Calculated properties

- LiMgF3 (R3c, No. 161): r2SCAN, of the electrons alone, at long wavelengths refractive index 1.398, birefringence 0.001
- Na4Al3Ge3O12Cl (P-43n, No. 218): r2SCAN, of the electrons alone, at long wavelengths refractive index 1.527, birefringence 0.000
- Rb4Ta3SbO12 (Pm): r2SCAN, of the electrons alone, at long wavelengths refractive index 2.167, birefringence 0.013
- AlRhO3 (P63/mmc, No. 194): r2SCAN, of the electrons alone refractive index 2.361, birefringence 0.503
- Y2Zr3O9 (P1, No. 1): r2SCAN, of the electrons alone, at long wavelengths refractive index 2.123, birefringence 0.040
- tetragonal KN3 (I4/mcm, No. 140): r2SCAN, of the electrons alone, at long wavelengths refractive index 1.574, birefringence 0.222; vs observed: size of the birefringence 0.14 (at 589 nm, approximate value)
- NaN3 (Cm, No. 8): r2SCAN, of the electrons alone, at long wavelengths refractive index 1.526, birefringence 0.405; vs observed: NaN3 (R-3m): refractive index 1.38 (in the basal plane), size of the birefringence 0.36 (at 589 nm)
- Pb2MgTeO6 (Fm-3m, No. 225): r2SCAN, of the electrons alone, at long wavelengths refractive index 2.260, birefringence 0.000
- CaBr2 (Pnma, No. 62): r2SCAN, of the electrons alone, at long wavelengths refractive index 1.898, birefringence 0.004
- Tl2GeI4 (P21212): r2SCAN, of the electrons alone, at long wavelengths refractive index 2.466, birefringence 0.052
- CoTaO4 (I41md): r2SCAN, of the electrons alone, at long wavelengths refractive index 2.688, birefringence 0.053
- NaAg2Cl3 (I4/mmm, No. 139): r2SCAN, of the electrons alone refractive index 1.939, birefringence 0.033